Q: What does HSE give for As_P (q = 0) in rhombohedral Al2PAs [No. 166] (calculated in a cell of 32 atoms)?
A: The near-Fermi-level density of states (DOS, window half-width ≈ 0.4 eV) is 0.250 states/eV per atom.

Q: What does GGA-PBEsol give for CaIrFeGe2 [I-4m2]?
A: The formation energy is -0.5 eV per atom.

Q: What does GGA-PBEsol give for W_Sc in tetragonal Y2Sc2In2O [No. 139] (x_W = 10%) (remark: doubtful: the average over energy may be far from the value at the Fermi level itself, and can even change the other way)?
A: The near-Fermi-level density of states (DOS, window half-width ≈ 0.4 eV) is 0.599 states/eV per atom.

Q: What does GGA-PBEsol give for the (100) surface of Mg5Sc3 [I4/mmm] (12.6 Å film)?
A: The calculated band gap is 0.0 eV.

Q: What does r2SCANh give for Si_Ge in tetragonal ZnAl2GeN4 [No. 121] (site fraction 1/5)?
A: The calculated largest eigenvalue gap in the neighborhood of the Fermi level is 4.375 eV and the calculated energy gap between occupied and unoccupied states is 4.375 eV.

Q: What does v2-sregTM give for monoclinic Pb4ZnSnHg2Te8 [No. 12]?
A: The near-Fermi-level density of states (DOS, window half-width ≈ 0.4 eV) is 0.269 states/eV per atom.

Q: What does WC give for Vac_Pt (q = 0) (site 1 of 3) in rhombohedral Pt5Pd3 [No. 166] (calculated in a cell of 32 atoms)?
A: The near-Fermi-level density of states (DOS, window half-width ≈ 0.4 eV) is 1.607 states/eV per atom.

Q: What does GGA-PBEsol give for Pb substituting for Sn in AuSnAs [P3m1] (1 in 9)?
A: The near-Fermi-level density of states (DOS, window half-width ≈ 0.4 eV) is 0.522 states/eV per atom.

Q: What does MACE-MPA-0 (machine-learned potential) give for cubic LaAgInGa (110) [No. 216] (film thickness 10.0 Å)?
A: The surface energy per unit area is 0.6 J m⁻².

Q: What does GGA-PBEsol give for the (110) surface of Nb2Ti3C5 [C2/m] (8.7 Å film)?
A: The E_vac − EF is 3.6 eV.

Task: estimate the r²SCAN result for tetragonal MnFe2PdNi2 [No. 123].
Answer: volume 12 Å³/atom

Q: What does HSE give for the (010) surface of CdHg4Te5 [Imm2] (11.5 Å film)?
A: The ionization energy is 5.4 eV.

Task: estimate the Hartree-Fock result for monoclinic Pb4Zr3TiO12 [No. 8].
Answer: bulk modulus 127 GPa

Task: estimate the GGA-PBEsol result for orthorhombic RbSb (001) [No. 19] (film thickness 12.7 Å).
Answer: ionization energy 2.3 eV

Q: What does r²SCAN give for Ni_P (q = 0) in tetragonal YbNi4P2 [No. 136] (calculated in a cell of 28 atoms) (remark: doubtful)?
A: The near-Fermi-level density of states (DOS, window half-width ≈ 0.4 eV) is 1.755 states/eV per atom.

Q: What does r²SCAN give for the (100) surface of Ag5Sn [C2/m] (9.5 Å film)?
A: The calculated band gap is 0.0 eV.